Relaxed structures from a DFT study of these cases:
- C on O's site with added H near the interface of amorphous HfO2 on amorphous InGa3Zn2O8
- C on O's site near the interface of amorphous HfO2 on amorphous InGa3Zn2O8

They can include metastable forms and reference structures, such as a clean host or a free molecule. Learned potentials proposed many of the starting structures, and made any amorphous part.

A periodic cell (CGa30HHf40In10O159Zn20, charge +5), relaxed in r2SCAN:
261
Lattice="11 0 0 0 11 0 0 0 25.96" pbc="T T T"
O 8.273 1.37 0.02
Ga 0.9 4.956 0.134
O 5.724 8.993 0.263
O 0.685 1.323 0.393
Ga 1.738 9.374 0.431
O 4.019 0.199 0.582
O 0.571 7.968 0.562
Zn 4.573 2.038 0.668
O 4.432 5.843 0.724
O 10.089 5.845 0.865
O 3.319 8.492 0.947
In 9.824 2.379 1.127
O 7.817 9.857 1.323
Zn 7.07 7.987 1.446
Zn 7.331 0.762 1.575
O 1.704 5.637 1.679
O 7.193 5.91 1.662
Ga 4.63 9.828 1.734
In 9.881 9.9 1.666
Zn 5.582 4.736 1.914
O 1.019 10.321 1.927
Ga 1.485 1.288 2.101
O 3.152 2.213 2.13
O 5.999 2.768 2.185
Ga 0.358 6.96 2.186
O 0.592 3.042 2.358
Ga 8.892 5.596 2.385
O 9.659 7.933 2.445
Zn 2.506 4.024 2.51
O 9.359 0.789 2.62
In 3.421 6.933 2.562
O 5.876 0.112 2.746
O 9.017 3.716 2.674
O 5.371 7.964 2.805
O 1.603 7.884 3.249
O 3.458 10.146 3.247
Zn 4.697 1.786 3.27
O 4.16 4.953 3.325
Zn 7.476 2.967 3.477
O 10.5 5.799 3.59
Ga 1.506 9.707 3.726
Ga 10.893 4.007 3.76
O 1.196 0.81 3.987
Ga 6.909 10.405 4.094
O 7.953 6.13 4.173
Ga 6.415 7.361 4.171
O 7.603 8.769 4.322
In 9.515 7.793 4.507
O 1.892 4.144 4.552
O 10.742 9.576 4.574
In 10.037 0.652 4.711
O 3.416 6.895 4.893
Ga 3.922 10.638 4.947
O 6.539 3.53 5.001
O 7.894 0.651 5.074
O 3.914 1.548 5.096
O 10.403 2.833 5.103
Ga 3.49 5.093 5.101
In 1.889 2.215 5.355
O 5.65 10.393 5.515
Ga 7.194 5.109 5.577
O 2.368 9.753 5.558
O 5.885 6.433 5.664
Ga 2.738 8.025 6.074
Zn 5.123 2.818 6.154
H 0.925 6.587 6.437
O 9.685 7.784 6.55
Ga 6.851 0.359 6.649
O 4.004 4.301 6.701
O 10.508 0.189 6.773
Zn 10.903 9.309 6.783
Ga 10.49 3.376 6.894
O 1.473 7.118 7.043
O 1.165 2.628 7.2
O 8.044 4.971 7.179
O 4.191 8.664 7.159
O 10.683 5.136 7.258
O 6.236 1.906 7.408
Zn 5.572 7.201 7.353
Ga 9.197 6.391 7.639
O 9.197 2.411 7.748
C 4.046 9.784 7.854
O 7.932 10.571 7.953
O 5.074 10.437 8.107
Ga 9.537 0.66 8.228
O 7.37 7.36 8.215
In 7.61 3.397 8.616
Zn 0.899 5.819 8.607
O 0.679 9.319 8.632
Ga 4.117 4.508 8.691
O 4.417 6.452 8.738
Zn 1.766 2.288 8.911
Ga 7.693 9.019 8.921
Ga 2.382 9.94 8.993
Zn 5.305 1.419 9.104
O 3.735 2.69 9.068
O 10.173 6.682 9.29
O 5.949 4.441 9.398
O 2.373 5.252 9.685
O 1.994 0.495 9.853
O 7.026 1.905 10.03
O 9.709 0.736 10.052
In 6.232 6.439 10.078
Ga 10.868 8.495 10.092
O 3.48 8.844 10.07
O 9.069 9.031 10.169
Ga 3.148 6.995 10.261
O 6.427 8.78 10.336
O 8.732 4.011 10.48
O 1.022 2.777 10.627
O 4.843 0.487 10.73
O 1.341 7.509 10.75
Ga 9.448 5.706 10.754
Ga 4.897 9.698 10.945
Zn 0.438 0.418 11.028
Ga 8.114 0.793 11.03
O 7.98 6.692 11.146
In 3.283 1.746 11.186
Ga 1.698 4.349 11.382
O 4.571 6.506 11.426
Zn 7.028 3.373 11.478
O 3.459 3.766 11.7
O 10.935 5.1 11.659
Ga 7.968 8.618 11.688
O 0.17 9.516 11.849
In 10.055 3.025 12.082
O 7.637 10.479 12.206
O 8.117 1.994 12.498
Ga 4.481 5.019 12.504
Ga 1.111 7.946 12.602
O 10.858 1.201 12.737
O 4.661 9.265 12.657
O 6.135 4.273 12.826
O 2.696 0.755 12.894
O 2.148 6.269 12.963
O 1.235 3.581 13.217
O 10.548 7.229 13.347
O 7.734 8.055 13.39
Zn 10.329 10.362 13.407
Zn 5.95 8.37 13.66
Zn 3.387 10.125 13.719
O 9.656 4.141 13.845
Hf 0.285 5.39 13.866
Hf 7.358 0.764 14.122
Hf 1.462 1.789 14.09
O 2.05 8.598 14.148
O 4.339 5.263 14.361
Zn 8.938 7.226 14.639
O 5.676 2.042 14.66
O 8.929 10.663 14.718
Hf 3.15 6.879 14.787
Hf 5.85 4.048 14.946
O 0.568 10.918 15.023
O 4.87 7.933 15.131
O 6.07 10.564 15.234
O 8.355 2.106 15.354
O 1.679 5.521 15.409
O 2.891 2.349 15.456
O 0.177 2.379 15.618
O 7.428 5.057 15.566
O 10.117 5.872 15.627
O 3.285 10.556 15.596
Hf 9.214 3.982 15.889
Hf 9.908 0.882 16.075
Hf 4.541 1.035 16.091
O 7.877 7.88 16.163
Hf 1.499 9.503 16.187
O 2.584 7.646 16.646
O 10.938 8.116 16.612
Hf 6.126 8.91 16.56
O 5.435 4.029 16.942
Hf 1.791 3.059 17.111
Hf 0.706 6.234 17.06
O 10.959 4.124 17.166
O 10.24 10.43 17.451
O 5.928 1.261 17.567
O 5.442 7.238 17.63
Hf 9.138 8.595 17.63
Hf 6.822 5.677 17.713
O 8.442 4.348 17.798
O 7.538 9.843 17.837
O 9.494 1.888 17.86
O 3.501 1.963 17.853
O 2.173 10.069 17.923
O 2.192 4.863 18.025
O 4.942 9.771 18.019
O 1.048 1.779 18.465
Hf 3.618 8.142 18.451
O 8.221 6.959 18.612
Hf 5.285 2.915 18.729
O 10.751 5.819 18.87
Hf 10.024 3.712 18.973
O 1.606 7.579 19.022
Hf 6.399 0.017 19.209
Hf 10.059 0.468 19.224
Hf 2.671 0.564 19.276
O 6.079 4.842 19.371
O 10.106 8.563 19.46
O 3.782 6.499 19.654
O 6.917 2.189 19.777
Hf 1.747 5.673 19.911
O 4.637 0.997 19.971
O 3.216 9.488 20.111
O 8.342 10.876 20.119
Hf 9.451 6.689 20.217
O 0.778 10.885 20.152
O 0.734 3.923 20.293
O 4.197 3.488 20.384
O 9.844 2.135 20.457
O 8.968 4.692 20.535
Hf 0.95 8.871 20.519
O 6.151 9.748 20.88
O 2.377 1.655 21.111
Hf 4.708 5.356 21.091
Hf 7.591 3.318 21.289
O 0.31 6.834 21.27
Hf 0.57 2.328 21.517
O 8.18 7.667 21.451
O 2.622 5.641 21.73
Hf 4.35 9.123 21.813
O 10.259 9.601 21.837
Hf 8.111 9.686 21.778
Hf 4.225 2.066 21.945
O 5.213 7.224 21.947
O 6.649 5.001 21.962
O 2.223 8.508 22.143
O 4.297 0.031 22.488
O 6.24 2.228 22.533
O 4.243 4.048 22.858
Hf 7.009 6.803 22.894
O 8.676 2.897 22.974
Hf 1.563 6.818 23.027
O 0.522 3.508 23.132
O 0.439 1.007 23.218
O 7 8.804 23.44
O 8.645 10.747 23.481
O 8.857 6.13 23.741
Hf 10.716 10.194 23.686
O 0.167 8.203 23.819
O 4.197 8.938 23.944
O 3.209 1.759 24.009
Hf 9.715 4.311 23.987
Hf 7.108 2.254 24.432
O 3.07 6.435 24.393
O 0.331 5.807 24.513
O 5.816 6.15 24.533
Hf 3.95 10.877 24.496
Hf 1.32 2.192 24.651
Hf 4.107 4.595 24.715
O 6.128 0.381 24.79
O 1.873 10.315 24.835
Hf 7.554 9.861 25.106
O 8.085 3.95 25.213
Hf 10.023 7.387 25.264
O 5.452 3.161 25.355
Hf 4.504 7.548 25.375
O 2.371 3.864 25.495
O 9.75 9.625 25.471
O 10.736 3.499 25.567
Zn 7.392 5.679 25.67
O 8.039 7.679 25.661

A periodic cell (CGa30HHf40In10O159Zn20, charge +4, net moment 1 μB), relaxed in r2SCAN:
261
Lattice="11 0 0 0 11 0 0 0 25.96" pbc="T T T"
O 8.269 1.357 -0.002
Ga 0.891 4.945 0.14
O 5.735 8.971 0.258
O 0.686 1.321 0.386
Ga 1.745 9.37 0.437
O 0.579 7.958 0.544
O 4.034 0.18 0.584
Zn 4.621 2.016 0.703
O 4.437 5.81 0.707
O 10.083 5.836 0.851
O 3.323 8.48 0.953
In 9.813 2.389 1.125
O 7.829 9.846 1.298
Zn 7.096 7.984 1.438
Zn 7.365 0.752 1.592
O 1.706 5.631 1.675
O 7.19 5.927 1.669
In 9.893 9.895 1.662
Ga 4.642 9.811 1.753
Zn 5.578 4.742 1.949
O 1.028 10.322 1.923
Ga 1.484 1.295 2.099
O 3.157 2.206 2.128
O 5.974 2.777 2.191
Ga 0.353 6.955 2.169
O 0.584 3.048 2.343
Ga 8.887 5.561 2.391
O 9.668 7.937 2.435
Zn 2.531 4.02 2.499
O 9.348 0.785 2.591
O 8.977 3.696 2.647
In 3.401 6.95 2.606
O 5.881 0.096 2.736
O 5.349 7.974 2.816
O 1.586 7.895 3.228
Zn 4.695 1.772 3.294
O 4.139 4.999 3.345
O 3.457 10.128 3.269
Zn 7.476 2.904 3.505
O 10.498 5.791 3.568
Ga 1.508 9.709 3.738
Ga 10.966 4.022 3.784
O 1.19 0.809 3.982
Ga 6.92 10.416 4.099
O 7.963 6.14 4.178
Ga 6.436 7.382 4.161
O 7.632 8.78 4.301
O 1.887 4.098 4.542
In 9.545 7.767 4.505
O 10.727 9.598 4.57
In 10.031 0.694 4.679
O 6.52 3.55 4.993
O 3.284 6.866 4.979
Ga 3.926 10.605 4.976
O 7.89 0.697 5.056
O 3.925 1.52 5.118
O 10.374 2.849 5.085
Ga 3.454 5.075 5.131
In 1.905 2.171 5.396
O 5.674 10.394 5.522
Ga 7.179 5.123 5.574
O 5.86 6.454 5.638
O 2.352 9.723 5.585
Zn 5.117 2.824 6.146
Ga 2.726 8.014 6.188
Ga 6.857 0.391 6.648
O 9.726 7.818 6.557
O 3.993 4.297 6.734
Zn 10.82 9.416 6.699
O 10.53 0.281 6.776
Ga 10.468 3.378 6.871
O 4.275 8.726 7.139
O 1.163 2.696 7.216
O 8.01 5.016 7.193
O 10.649 5.137 7.223
Zn 5.602 7.214 7.341
O 6.24 1.936 7.416
O 1.751 7.284 7.54
Ga 9.224 6.41 7.629
O 9.178 2.439 7.753
C 4.101 9.816 7.856
O 7.958 10.592 7.94
H 1.261 8.03 7.997
O 5.116 10.487 8.136
Ga 9.533 0.701 8.239
O 7.387 7.389 8.215
Zn 0.947 5.694 8.48
In 7.592 3.425 8.609
O 0.698 9.31 8.61
Ga 4.124 4.505 8.712
O 4.459 6.458 8.738
Zn 1.756 2.299 8.916
Ga 7.707 9.045 8.917
Ga 2.424 9.975 8.986
Zn 5.311 1.425 9.114
O 3.733 2.683 9.099
O 10.219 6.687 9.279
O 5.945 4.433 9.471
O 2.387 5.24 9.684
O 1.984 0.502 9.852
O 7.035 1.908 10.027
O 9.717 0.759 10.065
In 6.244 6.458 10.08
Ga 10.872 8.484 10.104
O 3.499 8.861 10.059
Ga 3.151 7.005 10.205
O 9.086 9.048 10.168
O 6.447 8.803 10.348
O 8.745 4.018 10.484
O 1.028 2.777 10.647
Ga 9.474 5.713 10.725
O 4.85 0.5 10.757
O 1.368 7.539 10.764
Zn 0.438 0.428 11.044
Ga 8.116 0.808 11.038
Ga 4.907 9.708 10.95
O 8.007 6.704 11.134
In 3.286 1.762 11.188
Ga 1.703 4.362 11.377
O 4.563 6.527 11.416
Zn 7.014 3.393 11.457
O 3.457 3.777 11.729
O 10.948 5.115 11.666
Ga 7.983 8.625 11.685
O 0.172 9.527 11.858
In 10.047 3.039 12.078
O 7.668 10.488 12.222
O 8.102 2.013 12.505
Ga 4.489 5.044 12.496
Ga 1.127 7.96 12.609
O 4.667 9.275 12.662
O 10.846 1.215 12.752
O 6.141 4.291 12.828
O 2.684 0.759 12.89
O 2.15 6.283 12.984
O 1.236 3.593 13.228
O 10.562 7.248 13.363
O 7.736 8.052 13.386
Zn 10.321 10.367 13.41
Zn 5.953 8.367 13.654
Zn 3.391 10.139 13.719
O 9.661 4.151 13.849
Hf 0.291 5.401 13.868
Hf 7.364 0.772 14.122
Hf 1.458 1.802 14.086
O 2.061 8.611 14.158
O 4.346 5.274 14.363
Zn 8.947 7.237 14.636
O 5.68 2.05 14.657
O 8.93 10.665 14.729
Hf 3.154 6.882 14.793
Hf 5.856 4.056 14.938
O 0.57 10.921 15.029
O 4.878 7.938 15.132
O 6.074 10.572 15.238
O 8.362 2.11 15.358
O 1.684 5.523 15.417
O 2.892 2.353 15.457
O 0.18 2.382 15.623
O 7.433 5.061 15.569
O 10.122 5.878 15.633
O 3.293 10.564 15.599
Hf 9.221 3.987 15.888
Hf 9.913 0.883 16.08
Hf 4.547 1.043 16.089
O 7.884 7.887 16.16
Hf 1.506 9.506 16.186
O 10.947 8.119 16.615
Hf 6.131 8.913 16.557
O 2.591 7.648 16.652
O 5.441 4.029 16.941
Hf 1.795 3.059 17.111
Hf 0.712 6.237 17.065
O 10.964 4.125 17.169
O 10.243 10.429 17.454
O 5.931 1.26 17.566
O 5.45 7.237 17.63
Hf 9.143 8.594 17.63
Hf 6.826 5.673 17.716
O 8.447 4.346 17.799
O 7.543 9.841 17.839
O 9.498 1.885 17.866
O 3.506 1.966 17.854
O 2.182 10.066 17.924
O 2.199 4.862 18.027
O 4.949 9.767 18.022
O 1.055 1.772 18.459
Hf 3.625 8.139 18.456
O 8.228 6.956 18.609
Hf 5.29 2.914 18.731
O 10.756 5.818 18.871
Hf 10.027 3.71 18.974
O 1.611 7.576 19.023
Hf 6.404 0.017 19.211
Hf 10.066 0.464 19.228
Hf 2.68 0.56 19.276
O 6.087 4.837 19.374
O 10.112 8.56 19.46
O 3.788 6.495 19.657
O 6.925 2.188 19.771
Hf 1.752 5.67 19.913
O 4.644 0.994 19.968
O 3.224 9.484 20.113
O 8.348 10.875 20.117
Hf 9.456 6.687 20.221
O 0.788 10.881 20.152
O 0.741 3.917 20.287
O 4.207 3.484 20.389
O 9.854 2.131 20.455
O 8.973 4.69 20.533
Hf 0.956 8.867 20.523
O 6.155 9.748 20.876
O 2.385 1.654 21.105
Hf 4.711 5.353 21.105
Hf 7.588 3.32 21.288
O 0.317 6.828 21.267
O 8.182 7.665 21.447
Hf 0.577 2.322 21.516
O 2.626 5.632 21.73
Hf 4.357 9.118 21.822
O 10.269 9.596 21.832
Hf 8.116 9.682 21.775
O 5.221 7.221 21.946
Hf 4.227 2.064 21.957
O 6.653 5.001 21.965
O 2.233 8.499 22.142
O 4.3 0.026 22.488
O 6.244 2.22 22.52
O 4.25 4.048 22.864
Hf 7.018 6.805 22.909
O 8.678 2.892 22.962
Hf 1.571 6.808 23.034
O 0.525 3.505 23.122
O 0.442 1.002 23.212
O 6.999 8.808 23.425
O 8.654 10.741 23.473
O 8.876 6.125 23.711
Hf 10.726 10.186 23.687
O 0.174 8.193 23.807
O 3.208 1.751 23.999
Hf 9.717 4.307 23.976
O 4.199 8.931 23.952
Hf 7.111 2.244 24.428
O 3.077 6.425 24.387
O 0.337 5.797 24.508
O 5.823 6.147 24.529
Hf 3.953 10.872 24.502
Hf 1.321 2.187 24.652
Hf 4.112 4.581 24.736
O 6.126 0.368 24.77
O 1.873 10.306 24.833
Hf 7.556 9.861 25.102
O 8.082 3.952 25.196
O 5.455 3.134 25.339
Hf 10.027 7.379 25.254
Hf 4.502 7.535 25.39
O 2.365 3.859 25.489
O 9.757 9.613 25.459
O 10.732 3.491 25.554
O 8.041 7.663 25.629
Zn 7.382 5.666 25.685

A periodic cell (CGa30HHf40In10O159Zn20, charge +5), relaxed in r2SCAN:
261
Lattice="11 0 0 0 11 0 0 0 25.96" pbc="T T T"
O 6.376 8.618 0.043
O 8.108 1.458 0.059
Ga 0.898 4.965 0.144
O 0.659 1.317 0.352
Zn 4.06 2.228 0.356
Ga 1.839 9.434 0.548
O 4.582 0.283 0.646
O 4.57 5.958 0.829
O 10.329 5.965 0.982
O 0.366 8.432 1.011
O 3.561 8.666 1.013
In 9.738 2.431 1.078
Zn 6.576 0.944 1.285
O 1.879 5.728 1.588
O 7.255 5.84 1.606
Zn 7.08 8.032 1.723
Zn 5.693 4.703 1.944
In 9.705 9.874 1.856
O 2.006 10.565 2.028
O 3.132 2.284 2.071
Ga 3.992 10.277 2.113
O 7.631 10.36 2.085
Ga 1.283 1.354 2.182
O 6.249 2.77 2.239
O 0.649 3.204 2.34
Ga 0.589 6.906 2.262
O 8.976 7.827 2.278
Ga 8.91 5.735 2.43
O 10.181 0.864 2.473
Zn 2.505 4.104 2.544
O 9.103 3.801 2.744
In 3.639 6.968 2.665
O 5.531 7.894 2.973
O 5.422 0.259 3.142
O 1.801 7.909 3.2
Zn 4.697 2.324 3.262
O 4.24 4.906 3.407
Zn 7.69 2.769 3.644
O 10.576 5.964 3.603
Ga 10.882 4.084 3.78
O 10.605 9.583 3.88
Ga 1.584 9.661 3.941
O 3.513 9.781 3.926
Ga 7.084 10.468 3.882
O 1.328 0.825 4.134
O 8.024 6.151 4.257
Ga 6.52 7.425 4.4
In 9.519 7.823 4.503
O 1.928 4.197 4.564
O 7.652 8.859 4.636
In 10.226 0.72 4.668
Ga 4.484 0.006 4.804
O 8.076 0.9 4.761
O 6.626 3.528 5.021
O 4.02 1.774 5.106
O 3.287 6.851 5.148
O 10.475 2.953 5.181
Ga 3.532 5.084 5.195
In 1.982 2.305 5.417
Ga 7.293 5.076 5.629
O 6.012 10.594 5.643
O 5.893 6.32 5.708
O 1.65 9.384 5.817
Zn 5.282 2.854 6.264
Ga 2.64 7.971 6.359
Ga 7.318 0.549 6.55
O 9.86 7.703 6.528
O 10.454 0.105 6.638
O 4.015 4.209 6.753
Zn 10.995 9.244 6.886
Ga 10.605 3.399 7.028
O 4.442 8.702 6.971
O 1.251 2.563 7.273
O 8.114 4.984 7.254
O 6.469 1.928 7.423
Zn 5.666 7.125 7.382
O 10.726 5.143 7.523
H 3.735 10.482 7.62
Ga 9.249 6.439 7.739
C 4.578 9.771 7.65
O 9.369 2.309 7.829
O 8.122 10.591 7.948
O 1.901 7.704 8.006
Ga 9.783 0.491 8.335
O 7.437 7.409 8.265
O 5.601 10.104 8.268
In 7.801 3.362 8.691
Ga 4.194 4.367 8.716
Zn 0.959 6.066 8.654
O 4.563 6.292 8.696
Zn 2.009 1.807 8.781
O 0.065 9.646 8.837
Ga 7.46 9.134 8.946
O 3.893 2.498 8.988
Zn 5.517 1.323 9.091
Ga 1.927 9.256 9.307
O 6.034 4.306 9.476
O 10.13 6.835 9.473
O 2.442 5.198 9.656
O 3.688 8.736 9.705
O 2.111 0.064 9.761
O 7.143 1.824 10.054
In 6.33 6.328 10.105
Ga 3.297 6.912 10.073
O 9.78 0.853 10.19
Ga 10.456 8.595 10.244
O 8.741 9.27 10.347
O 6.318 8.649 10.45
O 1.407 2.409 10.561
O 8.709 4.123 10.585
O 1.472 7.843 10.598
O 4.951 0.384 10.704
Ga 4.778 9.597 10.918
Zn 0.58 0.455 11.015
Ga 8.125 0.634 11.08
Ga 9.58 5.832 11.061
In 3.409 1.627 11.151
Ga 1.819 4.111 11.191
O 7.969 6.699 11.279
Zn 6.979 3.324 11.432
O 0.097 4.759 11.437
O 4.6 6.454 11.365
O 3.598 3.688 11.598
Ga 7.75 8.556 11.819
O 0.05 9.506 11.897
In 9.946 2.93 11.955
O 7.421 10.473 12.337
O 8.084 1.928 12.509
Ga 4.481 5.009 12.47
Ga 1.085 7.936 12.483
O 10.454 6.909 12.622
O 4.364 9.143 12.612
O 10.887 1.236 12.736
O 6.124 4.225 12.811
O 2.68 0.73 12.865
O 2.16 6.374 12.905
O 1.432 3.59 13.196
Zn 10.302 10.418 13.427
O 7.572 8.084 13.571
O 9.75 4.097 13.697
Hf 0.387 5.332 13.678
Zn 3.172 10.08 13.731
Zn 5.819 8.777 13.754
Hf 7.323 0.793 14.12
Hf 1.478 1.814 14.052
O 1.822 8.569 14.18
O 4.326 5.286 14.323
O 5.651 2.037 14.701
Zn 8.46 6.831 14.7
O 8.892 10.683 14.729
Hf 3.125 6.925 14.752
Hf 5.853 4.068 14.895
O 0.544 10.933 15.021
O 4.83 7.955 15.184
O 6.009 10.503 15.169
O 8.374 2.147 15.323
O 7.513 5.082 15.293
O 1.694 5.534 15.338
O 10.165 5.919 15.386
O 2.903 2.319 15.466
O 0.172 2.406 15.577
O 3.196 10.526 15.605
Hf 9.292 3.984 15.74
Hf 9.907 0.89 16.046
Hf 4.505 0.977 16.097
Hf 1.381 9.513 16.253
O 7.769 7.617 16.417
O 2.513 7.665 16.645
Hf 6.112 8.881 16.597
O 10.863 8.073 16.696
O 5.55 4.158 16.909
Hf 0.694 6.22 16.995
Hf 1.818 3.08 17.082
O 10.982 4.187 17.076
O 10.318 10.421 17.42
O 5.955 1.325 17.519
O 8.485 4.426 17.602
Hf 6.928 5.811 17.724
O 5.402 7.318 17.718
O 9.513 1.907 17.82
Hf 9.142 8.527 17.778
O 7.564 9.846 17.802
O 3.53 2.003 17.853
O 4.928 9.888 17.95
O 2.193 4.883 18.009
O 2.17 10.077 17.966
O 1.064 1.799 18.438
Hf 3.594 8.202 18.45
Hf 5.343 3.025 18.643
O 8.271 6.943 18.799
Hf 10.04 3.743 18.881
O 10.777 5.863 18.896
Hf 6.445 0.097 19.143
O 1.633 7.636 19.075
Hf 10.143 0.506 19.168
Hf 2.702 0.587 19.275
O 6.111 4.938 19.345
O 3.777 6.533 19.643
O 10.129 8.601 19.565
O 6.925 2.238 19.734
Hf 1.776 5.717 19.913
O 4.667 1.028 19.959
O 8.405 10.928 20.037
O 3.292 9.524 20.139
O 0.816 10.941 20.196
O 4.244 3.555 20.302
O 0.735 3.964 20.299
O 8.869 4.618 20.254
O 9.897 2.155 20.404
Hf 9.508 6.579 20.458
Hf 0.99 8.908 20.557
O 6.183 9.891 20.871
O 2.419 1.718 21.104
Hf 4.761 5.435 21.054
Hf 7.633 3.352 21.255
O 0.41 6.911 21.321
O 8.121 7.79 21.33
Hf 0.592 2.349 21.487
Hf 8.166 9.744 21.679
Hf 4.324 2.088 21.788
O 2.67 5.716 21.765
Hf 4.451 9.158 21.842
O 5.326 7.276 21.914
O 10.354 9.578 21.945
O 6.634 4.993 21.954
O 2.3 8.581 22.21
O 4.214 0.106 22.549
O 6.267 2.247 22.491
O 9.112 5.783 22.507
O 4.212 3.986 22.807
O 8.726 2.865 22.916
Hf 7.22 6.776 22.873
O 0.516 3.533 23.109
Hf 1.648 6.907 23.074
O 0.534 0.998 23.241
O 7.07 8.884 23.308
O 8.716 10.837 23.417
Hf 10.688 10.259 23.741
Hf 9.749 4.42 23.8
O 4.404 8.976 24.008
O 0.312 8.341 24.099
O 3.24 1.79 24.437
Hf 7.125 2.374 24.377
O 5.784 6.124 24.448
O 0.276 5.915 24.528
O 3.123 6.537 24.463
Hf 3.999 10.887 24.539
O 6.154 0.456 24.639
Hf 4.143 4.678 24.6
Hf 1.279 2.26 24.687
O 8.404 6.938 24.721
Hf 7.475 9.975 24.886
O 2.041 10.297 24.949
O 8.115 4.082 25.003
O 5.467 3.277 25.37
O 2.381 3.965 25.451
Hf 10.134 7.486 25.464
Hf 4.67 7.587 25.465
O 10.71 3.567 25.558
O 9.433 9.569 25.606
Zn 7.247 5.622 25.69
